First-principles data

Formula & Space group & Functional & Remark & Enthalpy of formation [eV/atom] \\
\hline
Ba3Sb2Si2 & Immm & r2SCAN & - & -0.70 \\
Ge₂SnSi₃C₆ & #1 & r2SCAN & - & 0.50 \\
La2PdAl & P4/mmm & r2SCAN & doubtful: it relaxed to a cell whose proportions differ from the given one's by over 8% & -0.52 \\
SnAg₃NaTe₄ & #215 & LDA & doubtful: it includes the strain energy of another functional's geometry & 0.00 \\